1T-NiTe₂ (P-3m1, No. 164)
functional: PBE0
magnetic moment per atom: 0.1 μ_B/atom